| compound | space group | case | theory | distance from the K atom to its nearest neighbour, C (charge -2) [Å] | displacement of the K atom from the lattice site (charge -2) [Å] |
|---|---|---|---|---|---|
| C | Fd-3m | K on C's site | HSE06 | 1.91 | 0.35 |